Calculated properties

binary-encounter-Bethe (BEB) theory on G0W0 levels//ωB97X-D3(BJ) run on gaseous [InCl3]2, name: indium trichloride dimer (remark: not checked against measurements) finished: total electron-impact ionization cross section Q_ion(200 eV) = 20.5 Å², total electron-impact ionization cross section Q_ion(500 eV) = 12.3 Å², total electron-impact ionization cross section Q_ion(1000 eV) = 7.49 Å²
B3LYP-D4/C-PCM run on the second transition state in the aqueous cleavage of the W-O bond of WO2(OH)-OWO2OH (a cluster model of WO3) by F⁻, 4 further explicit waters, etchant at 1 mol/L, a path on which the metal first binds the new group; at this point: H transfer finished: W–O_LG distance (LG: leaving group) = 2.263 angstrom, modulus of the imaginary frequency ω_i = 471 cm^-1